First-principles data

crystal  system  theory  total magnetic moment per cell [μ_B]  largest single-site spin moment (m_max) [μ_B]
galaxite (manganese(II) aluminate)  neutral O vacancy, simulation box of 28 atoms  PBEsol  0.000  4.338